Computed values

Within DFT-HSE06, C on N's site next to a vacancy of N in BN [F-43m] (charge -1, spin 1/2, about Cs symmetry, nucleus: B with 4 N at 1.55 to 1.56 Å, 2.52 Å from the atom with the most spin, mean of 2 alike) (remark: in a test radical the isotropic part was over 25% off the all-electron value) is found to have a principal ¹¹B hyperfine value (smallest in size) of 9.59 MHz, a principal ¹¹B hyperfine value (middle in size) of 9.87 MHz, a principal ¹¹B hyperfine value (largest in size) of 13.5 MHz and a core-polarization part of the isotropic ¹¹B hyperfine coupling of -0.98 MHz. Within DFT-HSE06, the B-Y pair (B_Si–Y_Hf) in tetragonal HfO₄Si [I4₁/amd] (charge -1, spin 1/2, about Cs symmetry, nucleus: B with 4 O at 1.46 to 1.49 Å, part of the defect, 1.48 Å from the atom with the most spin) (remark: in a test radical the isotropic part was over 25% off the all-electron value) is found to have a principal ¹¹B hyperfine value (smallest in size) of -16.7 MHz, a principal ¹¹B hyperfine value (middle in size) of -19.2 MHz, a principal ¹¹B hyperfine value (largest in size) of -26.8 MHz and a core-polarization part of the isotropic ¹¹B hyperfine coupling of 1.27 MHz. Within DFT-HSE06, the B-vacancy pair (B_Ga–V_Ga) in zinc-blende AsGa (charge -1, spin 1, about Cs symmetry, nucleus: B with 4 As at 2.12 to 2.16 Å, part of the defect, 2.12 Å from the atom with the most spin) (remark: in a test radical the isotropic part was over 25% off the all-electron value) is found to have a principal ¹¹B hyperfine value (smallest in size) of -2.15 MHz, a principal ¹¹B hyperfine value (middle in size) of -3.97 MHz, a principal ¹¹B hyperfine value (largest in size) of -4.11 MHz and a core-polarization part of the isotropic ¹¹B hyperfine coupling of -0.10 MHz.